{"compound": "Si(110) covered with hydrogen except at the reacting site", "system": "band of the Ge-H stretch of GeH bonded to two Ge (one mode per cell) at the reacting site after the step GeH3* → GeH* + H2(g) (at two bonded surface atoms (Ge-GeH3 and Ge-H)), A_cell = 1.3 nm²", "method": "DFT-PBEsol", "remark": "not checked against measurements; the product may have lower forms", "surface-normal component of the infrared intensity per cell [km/mol]": 5.7}